Task: estimate the PBEsol result for CdCoB2 in Amm2, #38 (at p = 2.5 GPa).
Answer: density of states within about 0.2 eV of the Fermi energy 0.532 states/eV per atom and average Fermi velocity 3.002 10⁵ m/s

Q: What does r2SCAN give for CaNa4CS in P-6m2, #187 (remark: doubtful)?
A: The density of states within about 0.2 eV of the Fermi energy is 0.084 states/eV per atom.

Q: What does PBEsol give for a sheet of Ga2STe2?
A: The density of states within about 0.2 eV of the Fermi energy is 0.364 states/eV per atom.

Q: What does PBEsol give for VLiNBr in P-6m2, #187 (at p = 6 GPa)?
A: The density of states within about 0.2 eV of the Fermi energy is 0.483 states/eV per atom, the spin polarization near the Fermi level is -14.30 % and the largest on-site spin moment is 0.701 μ_B.